Computed values

silicon calcium oxynitride glass (Si0.72Ca0.28O1.316N0.269)
functional: r2SCAN+rVV10
remark: a learned potential made the glass
mean Born charge (Ca): 2.36 e
mean Born charge (N): -2.07 e
mean Born charge (O): -1.78 e
mean Born charge (Si): 3.12 e

amorphous Si62Ca38 oxynitride with 9% N
functional: r2SCAN with HSE06's shift
remark: a learned potential made the glass
calculated Tauc gap: 6.051 eV
refractive index at 633 nm: 1.658